BiSbTe3 in #11
functional: PET-OMat-S+D3(BJ) (machine-learned potential)
cell volume per atom: 33 Å³ per atom